DFT results

| Crystal | Space group | Case | Method | Remark | Result |
|---|---|---|---|---|---|
| Sr3CaSe4 | Cmmm | -2.4% biaxial strain in the (001) plane | PET-OMAD-S+D3(BJ) (machine-learned potential) | - | E_strained − E_unstrained 10.17 meV atom⁻¹; avg. in-plane stress (+ = tension) -2.572 GPa |
| PbRe₂O₆ | R3̄m, No. 166 | +2.4% uniaxial strain along [0001] | PET-MAD-S 1.6 (machine-learned potential) | - | E_strained − E_unstrained 8.522 meV atom⁻¹; uniaxial normal stress (compression negative) 8.874 GPa |
| InNbO₂Te₂ | P2₁, No. 4 | +2% uniaxial strain along [001], other dimensions held | PBEsol | - | E_strained − E_unstrained 1.587 meV atom⁻¹; uniaxial normal stress (compression negative) 1.358 GPa |
| AgFeF₄ | Cmmm, No. 65 | -1.5% uniaxial strain along [100], other dimensions held | MACE-MPA-0 (machine-learned potential) | - | E_strained − E_unstrained 1.601 meV atom⁻¹; uniaxial normal stress (compression negative) -2.264 GPa |
| karrooite (MgTi₂O₅) | Cmcm, No. 63 | +2.25% shear strain between [010] and [001] | PBEsol | - | E_strained − E_unstrained 1.420 meV atom⁻¹; shear stress τ 1.782 GPa |
| In₄PAs₃ | R3m, No. 160 | +2.4% uniaxial strain along [11-20], other dimensions held | PBEsol | - | E_strained − E_unstrained 4.732 meV atom⁻¹; uniaxial normal stress (compression negative) 2.286 GPa |
| Al2NP | P3m1 | +2.4% uniaxial strain along [1-100], other dimensions held | PW91 | - | E_strained − E_unstrained 4.851 meV atom⁻¹; uniaxial normal stress (compression negative) 4.106 GPa |
| Ti₂W₂Cu | Cm, No. 8 | +2% uniaxial strain along [010] | EAM (force field) | doubtful: it relaxed to a cell whose proportions differ from the given one's by over 8% | E_strained − E_unstrained 3.390 meV atom⁻¹; uniaxial normal stress (compression negative) 3.443 GPa |
| TaWCN | Pmm2, No. 25 | +1.5% uniaxial strain along [001] | PET-OMat-S (machine-learned potential) | - | E_strained − E_unstrained 4.312 meV atom⁻¹; uniaxial normal stress (compression negative) 8.375 GPa |
| LaAgOS | P3m1, No. 156 | -1.6% biaxial strain in the (0001) plane | PET-OMat-S (machine-learned potential) | - | E_strained − E_unstrained 6.992 meV atom⁻¹; avg. in-plane stress (+ = tension) -3.305 GPa |
| galena (PbS) | Fm-3m | +1.2% uniaxial strain along [111] | PBE | - | E_strained − E_unstrained 0.624 meV atom⁻¹; uniaxial normal stress (compression negative) 0.654 GPa |
| Ti₄AlSi₃ | Pm, No. 6 | -0.8% biaxial strain in the (010) plane | MACE-MPA-0 (machine-learned potential) | - | E_strained − E_unstrained 1.479 meV atom⁻¹; avg. in-plane stress (+ = tension) -1.983 GPa |
| IrCoGeSi | P2₁, No. 4 | +2% uniaxial strain along [001] | r2SCAN | - | E_strained − E_unstrained 1.165 meV atom⁻¹; uniaxial normal stress (compression negative) 1.436 GPa |
| W₃S₅Te | - | sheet, -0.75% biaxial strain in its plane | Stillinger-Weber (force field) | - | E_strained − E_unstrained 1.490 meV atom⁻¹; mean in-plane 2D stress (positive = tensile) -1.098 N/m |
| WMoCo₆ | P6̄m2, No. 187 | +2% uniaxial strain along [11-20], other dimensions held | EAM (force field) | - | E_strained − E_unstrained -41.57 meV atom⁻¹; uniaxial normal stress (compression negative) -6.532 GPa |
| BaCdBiF | P4/nmm, No. 129 | -2% uniaxial strain along [001] | PET-MAD-S 1.6 (machine-learned potential) | - | E_strained − E_unstrained 0.551 meV atom⁻¹; uniaxial normal stress (compression negative) -0.281 GPa |
| SnSiO₄ | F222, No. 22 | -1% biaxial strain in the (001) plane | PBE+D3(BJ) | - | E_strained − E_unstrained 0.611 meV atom⁻¹; avg. in-plane stress (+ = tension) -0.581 GPa |
| In4Ga2P3Sb3 | Cm | +0.8% biaxial strain in the (001) plane | MACE-MPA-0+D3(BJ) (machine-learned potential) | - | E_strained − E_unstrained 0.847 meV atom⁻¹; avg. in-plane stress (+ = tension) 0.605 GPa |
| ScNbSi2 | Pmn21 | +1.2% biaxial strain in the (010) plane | PET-MAD-S 1.6 (machine-learned potential) | - | E_strained − E_unstrained 4.014 meV atom⁻¹; avg. in-plane stress (+ = tension) 3.137 GPa |
| TiTaMo₄ | P2/m, No. 10 | +1.5% biaxial strain in the (001) plane, other dimensions held | PET-OMAD-S (machine-learned potential) | - | E_strained − E_unstrained 10.09 meV atom⁻¹; avg. in-plane stress (+ = tension) 6.706 GPa |
| Hf2ZrS6 | R-3 | +1% biaxial strain in the (0001) plane | vdW-DF-cx | - | E_strained − E_unstrained 2.307 meV atom⁻¹; avg. in-plane stress (+ = tension) 1.678 GPa |
| ZrTiO₄ | I4̄m2, No. 119 | +2% biaxial strain in the (001) plane, other dimensions held | rigid-ion Morse (force field) | - | E_strained − E_unstrained 15.78 meV atom⁻¹; avg. in-plane stress (+ = tension) 9.222 GPa |
| Fe₆CoPdNi₂ | P4mm, No. 99 | +1.5% uniaxial strain along [100] | PET-OMat-S (machine-learned potential) | - | E_strained − E_unstrained 0.716 meV atom⁻¹; uniaxial normal stress (compression negative) 1.306 GPa |
| Sr₂ZrTiO₆ | Fm3̄m, No. 225 | +2% biaxial strain in the (111) plane, other dimensions held | rigid-ion Morse (force field) | - | E_strained − E_unstrained 12.68 meV atom⁻¹; avg. in-plane stress (+ = tension) 7.363 GPa |